SrNiCu in P-3m1, no. 164 | DFT (PBEsol) | formation enthalpy 0.09 eV/atom
Lu3InN4 in P2/c, no. 13 | r2SCAN meta-GGA | calculated density 10.88 g/cm³ | decomposition energy (negative if stable) 59 meV per atom | cohesive energy of the solid 5.80 eV/atom
MgCdZn2Be4Te8 in P1, no. 1 | HSE06 hybrid DFT | calculated bandgap energy 2.79 eV
HgMnTe2 in P-4m2, no. 115 | r²SCAN+rVV10 | calculated bandgap energy 1.09 eV
manganese metasilicate clinopyroxene | r²SCAN+U | maximum on-site magnetic moment 4.23 Bohr magnetons | net magnetization 0.00 T | energy advantage of parallel spin alignment over the best alternative arrangement -15 meV per magnetic atom
Ta4Nb4NiBeSi2 in P4 | r2SCAN meta-GGA | cell volume per atom 15.7 Å3/atom
6H-SiC in P63mc, (10-12) surface | r2SCAN meta-GGA (remark: may be polar) | E_surf 3.60 J m-2 [measured: SiC (phase not stated): mean surface energy = 2.8 J/m² (ceramic)]
Sr14Ni7O27 in Immm, no. 71, neutral missing oxygen atom (v_O), O-rich limit | r2SCAN meta-GGA | formation energy 0.35 eV
Sc3W2Si4 in Pnma | r2SCAN meta-GGA | bulk modulus K 157 GPa
Ti16Ni31Pt16 in Pm, no spin | r2SCAN meta-GGA | cell volume per atom 12.8 Å3/atom
WSiP3 in R3m | HSE06 hybrid DFT | calculated bandgap energy 0.85 eV
La2TaO5(OH) in P2_1/c, no. 14 | HSE06 hybrid DFT | calculated bandgap energy 5.69 eV
PbScIn5Hf(BO3)8 in R3, no. 146 | r2SCAN meta-GGA | formation enthalpy -2.51 eV/atom
LiHf2ZrRu2Ir3Al2Si in P3m1, no. 156 | HSE06 hybrid DFT | HSE06 bulk modulus 212 GPa | shear modulus (HSE06) 117 GPa | Young's modulus E from the HSE06 hybrid functional 296 GPa
La3InN2 in P63/mmc, (11-21) surface | r2SCAN meta-GGA | E_surf 0.71 J m-2
Mg7Cu8CdP8 in Pm | r2SCAN meta-GGA | formation enthalpy -0.45 eV/atom
(011) nickel dinitrate surface in P2_1/c, no. 14 | r²SCAN+U+rVV10 | ionization potential (IP) 6.63 eV
(010) NaLi3WO5 surface in P-1, no. 2 | r2SCAN meta-GGA (remark: may be polar) | E_surf 0.90 J m-2
(100) Fe7Ga3 surface in C2/m, no. 12 | r2SCAN meta-GGA | E_surf 1.81 J m-2
Ca3WO6 in P21/c, (100) surface | r2SCAN meta-GGA (remark: perhaps lowered by a distortion) | E_surf 1.23 J m-2
NiFe2(PO4)2 in P2_1/c, no. 14 | r²SCAN+U | calculated density 4.04 g/cm³ | decomposition energy (negative if stable) -7 meV per atom
Zr5C4 in R-3m, no. 166 | r2SCAN meta-GGA (remark: the magnetic order is undecided) | maximum on-site magnetic moment 0.06 Bohr magnetons | net magnetization 0.03 T | magnitude of the spin polarisation of the Fermi-level density of states 29 %
LiNiSn in P21/m | r2SCAN meta-GGA | calculated density 6.73 g/cm³ | decomposition energy (negative if stable) 32 meV per atom | cohesive energy of the solid 3.45 eV/atom | total density of states (TDOS) at E_F 0.33 per eV per atom
(10-10) TlBi2 surface in P6/mmm, no. 191 | r²SCAN+rVV10 | E_surf 0.47 J m-2